First-principles data

We ran r²SCAN on Sr<sub>3</sub>ZrO<sub>5</sub> [C2/m] and found that its calculated smallest direct band-gap energy E<sub>g</sub>,dir is 3.75 eV.
When Zn<sub>3</sub>O<sub>2</sub> [Pmc2<sub>1</sub>] is calculated with r²SCAN, the magnetic moment is 0.0 μ_B/atom.
When CaHfO [Pmmn] is calculated with r²SCAN, the formation energy is -2.1 eV per atom.
We ran r2SCAN+rVV10 on Nb<sub>2</sub>VS<sub>4</sub> [P-31m] and found that its bulk elastic modulus is 101 GPa.
When Zn<sub>2</sub>W<sub>3</sub>O<sub>8</sub> [P6<sub>3</sub>mc] is calculated with r2SCANh, the magnetic moment is 0.0 μ_B/atom.
When SrMg2O3 [P42/mnm] is calculated with r²SCAN, the average volume per atom is 15 A^3/atom.
When Fe5Co4Sn [R-3m] is calculated with r²SCAN, the formation energy is -0.1 eV per atom.
We ran r2SCAN+U on Ni<sub>2</sub>ScNbO<sub>6</sub> [Pc] and found that its average volume per atom is 10 A^3/atom.
When Sc<sub>2</sub>NiCu [P4/mmm] is calculated with r²SCAN, the density is 5.42 g/cm³, the energy above the convex hull of competing phases is 3 meV per atom, the cohesive energy of the solid is 4.52 eV per atom and the N(E<sub>F</sub>) is 0.73 per eV per atom.
We ran r²SCAN on LuCo [I4<sub>1</sub>/amd] and found that its maximum local magnetic moment is 1.30 μB, its magnetization is 0.00 T, its unsigned degree of spin polarisation at E<sub>F</sub> is 0.00 % and its energy advantage of parallel spin alignment over the best alternative arrangement is -43 meV per magnetic atom.
When Sn<sub>2</sub>NbSiS<sub>6</sub> [C2] is calculated with r2SCAN+rVV10, the magnetic moment is 0.0 μ_B/atom.
We ran HSE on Ca<sub>2</sub>Mg<sub>3</sub>CdNiS<sub>7</sub> [R3m] and found that its formation energy is -1.5 eV per atom.
We ran r2SCAN+rVV10 on SnP<sub>2</sub>S<sub>7</sub> [C2] and found that its magnetic moment is 0.0 μ_B/atom.
When Zn2ScAlSe5 [R3m] is calculated with optB86b-vdW, the formation energy is -1.0 eV per atom.
When TiMn2N [I4/mmm] is calculated with r²SCAN, the calculated E<sub>gap</sub> is 0.0 eV.
When Co<sub>2</sub>N [Cmmm] is calculated with r²SCAN, the formation energy is 0.2 eV per atom.
When VWN<sub>3</sub> [Fddd] is calculated with r²SCAN, the density is 8.88 g/cm³, the cohesive energy of the solid is 6.02 eV per atom and the N(E<sub>F</sub>) is 0.327 per eV per atom.
When the (01-15) facet of Mn<sub>2</sub>Co<sub>3</sub>Ge [R-3m] is calculated with r²SCAN, the WF is 4.5 eV.
When TiVN<sub>2</sub> [P4/mmm] is calculated with r²SCAN, the calculated E<sub>gap</sub> is 0.0 eV.
We ran r²SCAN on Li<sub>3</sub>WO<sub>4</sub>(OH) [Cc] and found that its average volume per atom is 9 A^3/atom.
We ran r2SCAN+U on SrBiCdFeO<sub>6</sub> [R3] and found that its magnetic moment is 0.0 μ_B/atom.
We ran r2SCAN+U on CoRuO<sub>2</sub>(BO<sub>3</sub>) [P2<sub>1</sub>/c] and found that its calculated smallest direct band-gap energy E<sub>g</sub>,dir is 0.27 eV.
When NiMnPtO5 [P-1] is calculated with r2SCAN+U, the maximum local magnetic moment is 2.50 μB, the magnetization is 0.00 T and the energy advantage of parallel spin alignment over the best alternative arrangement is -16.7 meV per magnetic atom.
When the (0 0 1) facet of CdIn<sub>2</sub>PbAs<sub>4</sub> [I-42m] is calculated with r2SCAN+rVV10, the surface energy γ is 0.8 J/m².